With r2SCAN, we obtain for the exchange of a solute Sb atom with a neighboring Au vacancy in Au [Fm-3m] (d = 2.92 Å, Δ(x, y, z) = (0, 0.5, 0.5) in fractional coordinates) (remark: not checked against measurements) a migration barrier of 0.47 eV.
Calculations on an O atom (neighbours Ga at 1.80 Å (which has 4 O), Ga at 1.85 Å (4 O), In at 2.24 Å (6 O)) in amorphous phase of InGaZnO4 (270 K/ps quench) (pristine, quenched model 2, 1 eV broadening, energies calibrated against the measured ZnO peak) with r²SCAN with half a core hole (remark: not checked against measurements; a learned potential made the glass) yield an O K-edge XAS peak cross-section (1st of 2 peaks) of 1.22 Mb and a peak absorption cross section at the oxygen K edge (2nd peak out of 2) of 0.84 Mb.
With transition-state theory on r²SCAN-D4//PBE0-D3(BJ), we obtain for the gas-phase reaction GeH3(SH) → GeH2 + H2S (remark: not checked against measurements; the saddle lies below the separated products) a log10 k_uni (s⁻¹) in the high-pressure limit at 200 °C of -7.0, a log10 k_uni (s⁻¹) in the high-pressure limit at 300 °C of -3.3 and a log10 k_uni (s⁻¹) in the high-pressure limit at 400 °C of -0.8.
Calculations on the reaction cyclo[C(C(CH2)(CH3))CHCHC(CH3)(O)CHCH]* + O* → cyclo[C(C(CH)(CH3))CHCHC(CH3)(O)CHCH]* + OH* on Ru(10-11) with rev-vdW-DF2 (remark: this method missed its lab check) yield an ETS − EIS, with the reactants adsorbed separately as the initial state of 1.56 eV.
With HSE06, we obtain for the oxygen monovacancy in the near-interface region of nitrogen-incorporated SiO2 on the 4H-SiC polar faces (0.9 Å into the amorphous SiO2 from interface 1, the Si face, (0001), of 4H-SiC against nitrided SiO2) (remark: one site in one model; a metastable level; this method missed its lab check) an E(+2/+1) − EV in terms of the 4H-SiC valence band edge of 0.46 eV and an E(+1/0) − EV in terms of the 4H-SiC valence band edge of 0.03 eV.
With r²SCAN+rVV10, we obtain for AlHMe2 adsorbed on TiN(111), with a full layer of NH in the places of the next N (molecularly adsorbed at 1.08 per nm²) (remark: not checked against measurements; an idealized termination; counts from the monomer, though the vapour can be largely dimers; at best metastable, as a reacted form is lower in r2SCAN+rVV10) an energy of adsorption, negative when adsorption is favorable of -1.19 eV.
Calculations on the gas-phase dissociative electron attachment e⁻ + MoCl4(PMe3)2 → MoCl4(PMe3)⁻ + PMe3 with B2GP-PLYP-D3(BJ)//ωB97X-D3(BJ) (remark: not checked against measurements) yield a thermodynamic threshold (T = 0 K) of -1.06 eV.
With r2SCAN, we obtain for Lu-doped layered hexagonal AlN (16.7% of cation sites, layers held flat) (lattice-matched in plane to wurtzite (0001), biaxially strained by -3%, one SQS supercell (Al40Lu8N48)) (remark: not checked against measurements) an energy referenced to the wurtzite film of 612.5 meV per formula unit.
Calculations on interstitial B at the Σ9 (221)[1-10] symmetric tilt grain boundary in CsCl-type NiAl (one segregated atom for every 0.74 nm² of boundary) with RPBE (remark: not checked against measurements) yield a most negative segregation energy from an interstitial site in bulk NiAl (negative if segregation is favoured) of -1.66 eV.
With ωB97X-D3(BJ), we obtain for gaseous RuH(CO)4 (name: tetracarbonylhydridoruthenium) a minimum Hirshfeld spin population on a single CO ligand of 0.06 and a maximum Hirshfeld spin population on a single CO ligand of 0.14.
Calculations on B1 TiC with optB88-vdW//rev-vdW-DF2 (remark: not checked against measurements) yield a harmonic formation free energy at 200 °C of -0.933 eV/atom, a harmonic formation free energy at 300 °C of -0.929 eV/atom and a harmonic formation free energy at 400 °C of -0.924 eV/atom.
With TASK on r²SCAN geometries, we obtain for InP (F-43m) at 6.25% Cd occupancy of the In site (1.2×10²¹ Cd atoms per cm³) (periodic doping, neutral charge state, lattice vectors held at pristine r2SCAN+rVV10 values, SOC off) (remark: the same calculation in HSE06 missed its lab check) a doping-induced increase in optical bandgap of 0.457 eV, a hole optical effective mass of 0.529 m_e and an unscreened plasma energy ħω_p of 1.79 eV.